Simulation summary

Calculations on bcc iron with LDA (VWN) yield a density of states within about 0.2 eV of the Fermi level of 0.994 states/eV per atom, a mean Fermi velocity of 4.151 10⁵ m/s, a spin polarisation near the Fermi level of 40.05 % and a largest spin moment on one atom of 2.074 μB. Experiment gives it an ordered moment of 2.18 μB (for Fe, net of 3d and 4s parts, neutron diffraction).
With PBEsol, we obtain for MoTiTa2Si4 (Pmm2) a density of states within about 0.2 eV of the Fermi level of 0.427 states/eV per atom.